First-principles data

MnCrSnO6 in P42nm, at 600 K by r2SCAN+U => frequency below which heat is carried in 100 nm grains (50%) 113 cm-1, frequency below which heat is carried in 100 nm grains (90%) 297 cm-1